r2SCAN meta-GGA gives Fe5AlS8 in P3m1 a lowest plasma frequency of any direction of 0.06 eV, a highest plasma frequency of any direction of 1.45 eV, a plasma frequency along a of 1.45 eV, a plasma frequency along b of 1.45 eV, a plasma frequency along c of 0.06 eV and a root-mean-square Fermi velocity of 1.31 10⁵ m/s.
r2SCAN meta-GGA predicts that MgNaRbCl₄ in Pmc2₁ has a volume of 25 Å³ per atom.
r2SCAN meta-GGA predicts that Al₃Be₄Si₅C₇N₃ in R3m has an electronic permittivity by r2SCAN of 5.92.
r2SCAN meta-GGA predicts that TlMoBr4 in P21/c has a volume of 32 Å³ per atom.
r2SCAN meta-GGA predicts that the (20-21) surface of TiNi3 in P63/mmc (no spin) has a work function of 4.6 eV.
r2SCAN meta-GGA predicts that GaY₄La₂Li₂ in I4/mmm (remark: the magnetic order is undecided) has a largest atomic moment of 0.34 μB, a magnetisation of 0.00 T, a size of the spin polarisation at Fermi level of 0.00 % and a lead of parallel spins over the best other order of -4 meV per magnetic atom.
r2SCAN+rVV10 predicts that Ga₂CaSi₂As₄ in R3̄m has a formation energy of -0.4 eV per atom.
r2SCAN meta-GGA predicts that LiGeTe2 in P-1 has a bulk modulus of 19 GPa.